Calculated properties

At the r2SCAN+rVV10 level, O3 on bare h-La2O3(0001) (intact molecule, surface coverage 0.83 nm^-2) shows a shortest O-La bond length between adsorbate and surface of 2.71 Å and a maximum change in O–O bond length upon adsorption of 0.090 Å.